## NaCl-type KI (100) covered by hexagonal BN (0001)
r2SCAN+rVV10 results
work of separation: 0.234 J m-2
closest atomic contact across the interface: 3.56 Å
potential step due to the interface dipole: -0.226 eV

## kesterite-type Cu2ZnSnS4 (100) covered by tetragonal Sr2ZnN2 (001)
r2SCAN+rVV10 results
work of separation: 0.949 J m-2
closest atomic contact across the interface: 2.92 Å
potential step due to the interface dipole: -3.29 eV

## cubic Mg3NF3 (100) covered by cubic ZnSe (110), lattice match 2
r2SCAN+rVV10 results
work of separation: 0.583 J m-2
closest atomic contact across the interface: 2.10 Å
potential step due to the interface dipole: 1.29 eV

## pyrochlore La2Sn2O7 (100) covered by cubic AlP (100)
r2SCAN+rVV10 results
closest atomic contact across the interface: 1.80 Å

## cubic LaAlO3 (110)/cubic antiperovskite Ca3PN (110) heterointerface
r2SCAN+rVV10 with HSE06 band edges results
valence-band offset (LaAlO3 minus Ca3PN): -3.85 eV
conduction-band offset (LaAlO3 minus Ca3PN): -0.603 eV

## Fm-3m AgCl(100) on Fm-3m K2Pt(111)
r2SCAN+rVV10 results
work of separation: 0.580 J m-2
closest atomic contact across the interface: 2.51 Å
potential step due to the interface dipole: 1.28 eV

## Fm-3m Rh(110) on P-43m Cu3VS4(110)
r2SCAN+rVV10 with HSE06 band edges results
remark: this method failed a lab check: a barrier's change between two metals on one substrate
Φ_Bn: 0.569 eV
Φ_Bp: 1.43 eV

## α-Ti3SiC2 (0001) covered by orthorhombic Cu2SnTe3 (010)
r2SCAN+rVV10 results
work of separation: 2.53 J m-2
closest atomic contact across the interface: 2.60 Å
contact potential difference Φ(Cu2SnTe3) − Φ(Ti3SiC2): -0.391 eV

## orthorhombic GeSe (001) covered by orthorhombic YAlO3 (001)
r2SCAN+rVV10 results
work of separation: 0.692 J m-2
closest atomic contact across the interface: 1.89 Å
potential step due to the interface dipole: -0.170 eV

## cubic BP (110) covered by orthorhombic Nb3B4 (001)
r2SCAN+rVV10 results
remark: this method failed a lab check: work of separation
work of separation: 3.49 J m-2

## Hf2N (space group No. 136)
r²SCAN results
exothermicity of the reaction with Mg(s): 0.00 eV per Mg atom
relative mass increase Δm/m_0 for the first Mg uptake step: 0.0 %

## orthorhombic perovskite O3ScY
r²SCAN results
B_0: 178 GPa